Simulation summary

crystal & symmetry & functional & computed band gap [eV] & experiment \\
\hline
cubic Cd$_4$P$_2$Cl$_3$ & No. 205 & HSE06 & 2.32 & Cd4P2Cl3 (phase not stated): optical gap = 2.21 eV (UV-visible absorption) \\
trigonal CsHf$_2$P$_3$ & No. 164 & r²SCAN+rVV10 & 0.00 & - \\